Calculations on AlH(CH3) adsorbed on Al-terminated RuAl(100) precovered with 2.5 Me-amd per nm² (1.61 nm² cell, Me-amd: N,N'-dimethylacetamidinate) with r2SCAN+rVV10//rev-vdW-DF2 (remark: the same calculation in rev-vdW-DF2 missed its lab check on clean surfaces) yield a formation energy using bulk aluminum and the gas-phase CH$_{4}$ molecule as references of -0.01 eV.

With HSE06, we obtain for a Si–W defect pair (Si$_\text{Hf}$–W$_\text{Hf}$) in monoclinic HfO$_{2}$ (charge 0, spin 1, about C1 symmetry, nucleus: O with 1 Si at 1.70 Å, 1 W at 2.36 Å and 2 Hf at 2.42 to 2.77 Å, 2.36 Å from the atom with the most spin) a ¹⁷O A-tensor eigenvalue of smallest magnitude of -10.2 MHz, a ¹⁷O A-tensor eigenvalue of intermediate magnitude of -11.2 MHz, an oxygen-17 hyperfine interaction tensor eigenvalue farthest from zero of -15.6 MHz and a core contribution to the ¹⁷O Fermi contact term of 0.58 MHz.

With r2SCAN, we obtain for an O atom (bonded to 1 In and 2 Ga; 3.26 Å from the defect) at an O vacancy with one H 3.6 Å away (charge -1; as H on metal; the missing O was bonded to 1 Ga and 3 Zn; the metals nearest to the vacant site are Zn at 1.2 Å, Ga at 1.6 Å, Zn at 2.4 Å, Ga at 3.0 Å and Ga at 3.5 Å) in amorphous indium gallium zinc oxide with an atomic ratio of In:Ga:Zn = 1:3:2 (remark: such values missed their lab check; a learned potential made the glass; metals trap two of the electrons, and in HSE06 such forms are almost never as stable as charge +1) a ¹⁷O C_Q of 5.56 MHz and an asymmetry parameter η of the electric field gradient tensor of 0.57.

Calculations on an ordered monolayer of the carboxylic acid C12H24O3 (R-COOH → RCOO* + H*, R = 11-hydroxyundecyl, H* on a surface anion) on unmodified GaN (10$\bar{1}$0) surface (molecules packed at 4.06 per nm², 2 to a cell) with rev-vdW-DF2 (remark: this kind of calculation missed its lab check; such changes were mostly too negative) yield a change in work function after coating, taken as the vacuum-level step with band bending neglected of -0.24 eV.

Calculations on a surface O atom (bonded to 4 La; 1.1 Å below the adsorbate-free surface's top heavy atom) beside reacted SiHCl3 (split into Cl2HSi (on La and O) and Cl (on La)) on bare h-La$_{2}$O$_{3}$(0001) (adsorbate coverage of 0.83 per nm²) with r2SCAN ΔSCF on r2SCAN+rVV10 geometries (remark: its lab check passed, but had no case like this; other products may be lower; a little less sure, as it converged slowly) yield an E$_{B}$(O 1s) (adsorbate-free surface E$_{vac}$ = 0, calibrated to one experimental line) of 532.93 eV.

Calculations on AlH3(N(CH3)3) adsorbed on Rh(111) precovered with 1.3 hfac per nm² (1.57 nm² cell, hfac: hexafluoroacetylacetonate) with optB88-vdW//rev-vdW-DF2 (remark: the same calculation in rev-vdW-DF2 missed its lab check on clean surfaces; it may split as it lands) yield an adsorption energy ΔE$_{ads}$ (exothermic negative) of -4.56 eV.

With r2SCAN, we obtain for a Zr–vacancy defect pair (Zr$_\text{Sc}$–Va$_\text{O}$) in cubic Sc$_{2}$O$_{3}$ (space group Ia$\bar{3}$) (+1 charge state, on the scandium site with 6 oxygen neighbors between 2.08 and 2.16 Å) a mean Bader charge on 2 O atoms at 2.2 Å from the defect centre of -1.40 e, a Q_O (Bader, single atom at r = 2.4 Å from the defect centre) of -1.39 e, a mean Bader charge on 2 Sc atoms at 2.6 Å from the defect centre of 1.95 e, a Q_O (Bader, single atom at r = 2.6 Å from the defect centre) of -1.38 e, a Q_Sc (Bader, single atom at r = 2.9 Å from the defect centre) of 1.94 e and a mean Bader charge on 2 O atoms at 3.0 Å from the defect centre of -1.39 e.

Calculations on a C–Sc defect pair (C$_\text{O}$–Sc$_\text{Zr}$) in monoclinic ZrO$_{2}$ (space group P2$_{1}$/c) (charge +1, spin 1, on the O site with 3 Zr at a mean 2.09 Å, about C1 symmetry, nucleus: Zr with 6 O at 2.04 to 2.33 Å and 1 C at 2.46 Å, 2.46 Å from the atom with the most spin) with DD-PBE0 on HSE06 geometries yield an integrated spin magnetization in the atom's Voronoi volume of 0.091 electrons.

With PBEsol on rescaled r2SCAN geometries, we obtain for a freestanding (100) thin film (t = 0.63 nm) of AlCu$_{3}$ (space group Pmmn) (setting with b longer than a, 3-atomic-layer film) (remark: not checked against measurements) an E − E$_{bulk}$ per atom at 0 K of 0.366 eV atom⁻¹ and a (E − E$_{bulk}$)/A at 0 K (A the nominal surface area) of 1.54 J/m².

Calculations on an In atom (bonded to 5 O at 2.07 to 2.46 Å and 1 S at 2.68 Å; bonded to the added S; 0.9 Å into the amorphous HfO2 from the interface) at an O vacancy with added S (charge +6; 2.2 Å into the amorphous HfO2 from the interface) in a stack of a-HfO$_{2}$/a-In$_{2}$O$_{3}$ stack with HSE06 (remark: one small model of the interface; includes a wider rearrangement of the stack) yield an IAO atomic charge of indium in the electronic ground state of 1.10 e.

Calculations on the isolated Sb adatom on Hf(0001) at an A step (square microfacet) with transition-state theory on PBEsol (remark: the same calculation in r2SCAN+rVV10 missed its lab check on barriers; only a scale, as the barrier is under 3 kT) yield a terrace site-to-site jump frequency per path at 25 °C of 1.2e+11 s⁻¹, a terrace site-to-site jump frequency per path at 100 °C of 1.9e+11 s⁻¹, a terrace site-to-site jump frequency per path at 250 °C of 3.3e+11 s⁻¹ and a terrace site-to-site jump frequency per path at 400 °C of 4.4e+11 s⁻¹.

Calculations on Cu substituting for Zn (Cu$_\text{Zn}$) in Zn$_{7}$MgSe$_{8}$ (space group F$\bar{4}$3m) (ordered alloy, 4b site with 4 Se nearest neighbors at an average distance of 2.47 Å, chemical potentials set to those of the pure elements) with rev-vdW-DF2 with HSE06 band edges (remark: not checked against measurements) yield a formation energy with the Fermi level at midgap of 1.44 eV and a favoured charge state with the Fermi energy at the middle of the band gap of -1 e.

Calculations on (La, W) co-doped rutile TiO$_{2}$ with 2 La and 1 W on Ti sites in 16 formula units (lowest-energy config. found, stress = 0, SG P1, ideal rutile axes, a ≤ b) with LDA (remark: not checked against measurements; the rutile cell is partly reconstructed; the rutile cell can't hold a distortion that may lower it; undoped rutile TiO2 comes out much too soft; includes local shifts around the defects) yield a polar displacement parallel to a averaged over titanium sites of 0.132 Å, an average polar shift of Ti in the b direction of 0.128 Å and an average c-axis polar displacement of titanium atoms of 0.129 Å.

Calculations on a substitutional Zr impurity (Zr$_\text{C}$) in diamond (C) (charge -1, spin 1/2, about D2d symmetry, nucleus: Zr with 12 C at 1.93 to 2.60 Å, part of the defect and with the most spin) with HSE06 (remark: hardly checked against measurements for such a metal; the orbital term is left out, and may be large; the isotropic part lacks core polarization) yield a b(⁹¹Zr) (axial hf coupling, A∥ = a + 2b) of 14.8 MHz.

Calculations on an O atom (bonded to 1 In and 2 Ga; 3.61 Å from the defect) at an O vacancy with two H 3.9 and 4.1 Å away (charge 0; as two H on metals; the missing O was bonded to 3 Ga; the metals nearest to the vacant site are Ga at 2.1 Å, Ga at 2.1 Å, Ga at 2.8 Å, Ga at 2.9 Å and Ga at 2.9 Å) in amorphous In-Ga-O with In:Ga = 1:5 with r2SCAN (remark: such values missed their lab check; a learned potential made the glass; includes a lasting rearrangement of the glass) yield a ¹⁷O C_Q of 4.83 MHz and an asymmetry parameter η of the electric field gradient tensor of 0.86.

With DD-RSH-CAM, we obtain for Cd on Y's site in rhombohedral YOF (space group R-3m) (remark: this charge state isn't settled) a shortest Cd–F separation, defect charge +3 of 2.16 Å, an off-center displacement of Cd (charge state +3) of 0.72 Å, a shortest Cd–F separation, defect charge +2 of 2.20 Å and an off-center displacement of Cd (charge state +2) of 0.54 Å.

Calculations on the band of the rock of CH3 bonded to three Mo (mixed with the symmetric Mo-C stretch of CH3 bonded to three Mo; the lower in wavenumber of 2 such; one mode per cell) at the reacting site after the step GaMe3 → GaMe2* + Me* on clean (110) surface of molybdenum (computational cell 1.1 nm² in area) with r2SCAN+rVV10 (remark: not checked against measurements; the product may have lower forms) yield an I$_{IR}$ per cell (E ⊥ surface) of 0.1 km/mol.

With HSE06 on r2SCAN geometries, we obtain for MgZnO$_{2}$ in space group Pmc2₁ doped to 1.3×10²¹ cm⁻³ with Nb on the Zn sublattice (6.25% of sites) (ordered alloy, neutral dopants in a periodic supercell, undoped r2SCAN lattice parameters, without SOC) (remark: not checked against measurements) an rms electron–defect scattering matrix element of the dopant multiplied by supercell volume Ω, for q = 0.74 Å⁻¹ at 1.26 eV from the conduction band edge of 50 eV Å³.

With RPBE on r2SCAN geometries, we obtain for Sn substituting for P (Sn$_\text{P}$) in MoP (space group P$\bar{6}$m2) (remark: not checked against measurements) a Sn impurity formation energy, referenced to bulk Sn and bulk P of 3.04 eV.

With r2SCAN, we obtain for an In atom (bonded to 6 O; 3.62 Å from the defect) at an O vacancy (charge 0; the missing O was bonded to 1 In and 2 Ga; nearest metals In at 1.6 Å, Ga at 1.7 Å, Ga at 2.2 Å, Zn at 3.4 Å and Zn at 3.5 Å) in amorphous In-Ga-Zn oxide (In:Ga:Zn = 2:1:1) (remark: not checked against measurements; a learned potential made the glass; with the core hole its sign may differ) an initial-state In 1s core-level binding energy shift relative to the In average in the defect-free film of 0.30 eV and an initial-state In 1s core-level binding energy shift relative to the same atom in the defect-free structure of 0.03 eV.

With PBEsol (partly with r2SCAN force constants) + T-matrix and Boltzmann transport, we obtain for Ce substituting for Zn (Ce$_\text{Zn}$) in GaInZnO$_{4}$ (space group R3m) (ordered structure, charge state +2, phonon-carrier scattering neglected, defect concentration 1×10²⁰ cm⁻³, directionally averaged) (remark: the same calculation in r2SCAN missed its lab check on dopants that give free carriers; the defect's scattering is probably a little low; the real, disordered material conducts heat much less well) a lattice contribution to the thermal conductivity at 200 K of 19.9 W m-1 K-1, a lattice contribution to the thermal conductivity at 400 K of 10.4 W m-1 K-1 and a lattice contribution to the thermal conductivity at 600 K of 7.31 W m-1 K-1.

With ωB97M-V with measured sublimation enthalpies and rev-vdW-DF2's formation energy of the solid, we obtain for the reaction 3 Al(CH3CH(CH2)CH3)3(g) + Ni(CH2CHCH2)Cp(g) → NiAl(s) + Al(CH3CH(CH2)CH3)2Cp(g) + Al(CH3CH(CH2)CH3)2(CH2CHCH2)(g) + 5 CH3C(CH2)CH3(g) + 5/2 H2(g) (remark: this method missed its lab check) a ΔH$_{r}$ at 298 K of 0.62 eV.

Calculations on gaseous GeMe(SiH3) (name: methyl(silyl)germanium) with G0W0@ωB97X-D3(BJ)//ωB97X-D3(BJ) (remark: not checked against measurements) yield a binding energy of occupied level 7 counted down from the HOMO, degenerate levels counted once of 22.5 eV.

Calculations on an Al–Ti defect pair (Al$_\text{Mg}$–Ti$_\text{Mg}$) in MgO (charge +1, spin 1, about C2v symmetry, nucleus: O with 1 Al at 1.96 Å, 4 Mg at 2.08 to 2.30 Å and 1 Ti at 2.16 Å, 2.16 Å from the atom with the most spin, mean of 2 alike) with PBEsol on HSE06 geometries yield a ¹⁷O A$_{iso}$ of -0.44 MHz, an electron–nuclear dipolar coupling constant T for ¹⁷O (A∥ = A$_{iso}$ + 2T) of 1.13 MHz, a nuclear quadrupole coupling constant of ¹⁷O of -1.13 MHz and an integrated spin magnetization in the atom's Voronoi volume of 0.042 electrons.

With HSE06, we obtain for an O vacancy near the interface of HfO2/SiO2 on Si(110) (0.5 Å into the amorphous SiO2 from interface 1, the upper (110) face of Si against SiO2, total charge 0, reaction: Si-Si + H2O → Si-OH + H-Si) (remark: one path at one site in one model; more than one step, with one saddle converged; not checked against measurements) a saddle-point energy relative to the neutral site and H$_{2}$O at infinite separation of 3.22 eV.

With r2SCAN, we obtain for a C–P defect pair (C$_\text{Si}$–P$_\text{Si}$) in 4H-SiC (4H polytype, charge -1, on the Si site with 4 C at 1.88 to 1.89 Å, atom: P with 4 C at 1.70 to 1.84 Å, part of the defect) a ground-state Bader charge of P of 2.44 e.

Calculations on wurtzite ZnS with Mg on 25% of the cation sites (stress-free, one quasi-random Zn36Mg12S48 cell) with HSE06 on r2SCAN+rVV10 geometries (remark: this method missed its lab check) yield a calculated band gap (counting any defect levels) of 3.72 eV.

With LC-ωPBE-D3(BJ)/SMD//B3LYP-D4, we obtain for the cleavage of the Si–N bond by aqueous HF$_{2}$⁻ in the SiF$_{3}$-NHSi(CH$_{3}$)$_{3}$ cluster model of SiCN (3 extra explicit H2O, [etchant] = 1 M, associative alternative to the lowest pathway found) (remark: this method missed its lab check; rough, as a constrained structure stands in for a saddle; ωB97M-V's Si-N barriers are far below those from measured etch rates) a Gibbs free energy of activation ΔG‡ at 25 °C for the greatest climb from the reactants or any previously reached minimum of 41.5 kJ mol⁻¹.

Calculations on a C–Hf defect pair (C$_\text{O}$–Hf$_\text{Al}$) in α-Al$_{2}$O$_{3}$ (space group R$\bar{3}$c) (C1 geometry, q = 0) with PBEsol at r2SCAN's lattice yield an average C–Al bond length over 2 bonds to the defect C of 1.915 Å.

Calculations on an O atom (neighbours Ga at 1.86 Å (which has 3 O), Ga at 1.87 Å (4 O), Ga at 2.06 Å (5 O); 2.69 Å from the defect) at an O vacancy with one H 3.6 Å away (charge 0; as H on metal; the missing O was bonded to 2 Ga and 1 Zn; the metals nearest to the vacant site are Ga at 1.6 Å, Ga at 1.8 Å, Zn at 2.1 Å, Ga at 3.2 Å and Ga at 3.3 Å) in amorphous Ga-Zn-O with Ga:Zn = 2:1 with r2SCAN (remark: not checked against measurements; a learned potential made the glass; this form is never the stable one in HSE06) yield a one-third of the trace of the ¹⁷O hyperfine tensor of -50.3 MHz, a ¹⁷O hyperfine tensor eigenvalue closest to zero of -36.1 MHz, a ¹⁷O hyperfine tensor eigenvalue of second-largest magnitude of -36.7 MHz and an oxygen-17 principal hyperfine parameter A of largest magnitude of -78.0 MHz.

Calculations on N on O's site next to N on O's site in Si2N2O (space group Cmc21) (in its lowest form at each charge) with HSE06 (remark: not checked against measurements) yield a (2+/+) level relative to the valence band maximum of 0.21 eV, a pressure coefficient of ε(+2/+1) − E$_{V}$ of -7 meV/GPa and a shift per unit pressure of the (+2/+1) trap depth measured from the conduction band edge, E$_{C}$ − E$_{T}$ of 65 meV/GPa.

Calculations on a single Mo adatom on I-covered Cu(111) (θ_I = 0.25 ML) with r2SCAN+rVV10 (remark: not checked against measurements; the adatom is only metastable, as it can enter the surface; the adatom is metastable, as it's lower once it enters or rearranges the surface; it may sink or react before it hops; the added element's arrangement is assumed) yield an E$_{a}$ for hopping along the fast-diffusion direction of 0.114 eV.